Calculated properties

Formula  Space group  System  experiment  Method  Heat of formation [eV atom⁻¹]
ScMnNiSb2  I212121, No. 24  -  -  r²SCAN  -0.57
Cs4AuTlSn3  Cc  -  -  r²SCAN  -0.39
LuYSc2O6  Pmn21, No. 31  -  -  r²SCAN  -3.83
Sr4Fe4O11  I4/mmm, No. 139  -  -  r²SCAN  -2.34
LiZnBO3  P1  -  -  HSE  -2.15
ScNbNi2Si2  Pmc21, No. 26  spin-restricted  -  GGA-PBE  -0.82
Rb2Mo3As3  P-6m2  -  -  r2SCAN+rVV10  -0.41
Cs2RbSbBr6  Fm-3m  -  -  HSEsol  -1.42
LiBa2TiN3  P4/nmm  -  -  r²SCAN  -1.03
AgAu(CN)4  P2/c, No. 13  -  -  r²SCAN  0.56
NaLi2Zn3P3  R3m  -  -  r²SCAN  -0.56
Cr2CuAu  P4/mmm  -  -  GGA-PBE  0.10
La3Cu3Bi4  I-43d, No. 220  -  -  GGA-PBE  -0.67
U3WO9(OH)3  R3, No. 146  -  -  r2SCAN+U  -2.56
K2TeO3  P63  -  -  GGA-PBE  -1.48
Mn2O3  Pbcn, No. 60  -  Mn2O3 (cubic, Ia-3): formation enthalpy -959 kJ/mol, or -1.988 eV/atom  r2SCAN+rVV10  -2.05